At the r²SCAN level, Al substituting for W at the coincidence interface of tetragonal WSi2(110) with N-terminated TiN(111) (most stable site, one solute atom per 0.71 nm², matched at 4:9 surface cells, rotated by 0.2°, TiN strained by 1.2% and 0.4%) (remark: an idealized interface, with no sites tried inside the TiN) shows a shortest Al-N distance from the solute of 1.95 Å, a shortest Al-Si distance from the solute of 2.59 Å, a Bader charge of the Al solute of 2.26 e and a Voronoi volume of the Al solute of 12.9 Å³.